Calculated properties

Calculations on RuPtO4 (Cmmm) (+0.5% uniaxial strain along [010]) with PBEsol yield a first-shell Pt bond distance (max.) of 2.004 angstrom and an average lateral strain of -0.100 %.
Calculations on PtZrSi (#62) (-3% biaxial strain in the (001) plane) with PBEsol yield a first-shell Pt bond distance (max.) of 2.509 angstrom and an ε<sub>zz</sub> (z normal to the (001) plane) of 2.321 %.
Calculations on PtZrS<sub>4</sub> (#10) (-4.5% uniaxial strain along [010]) with PBE+D3(BJ) yield a first-shell Pt bond distance (max.) of 2.446 angstrom and an average lateral strain of 1.361 %.
Calculations on PtCu3Al8 (C222) (-1.5% biaxial strain in the (001) plane) with PBEsol yield a first-shell Pt bond distance (max.) of 2.620 angstrom and an ε<sub>zz</sub> (z normal to the (001) plane) of 1.188 %.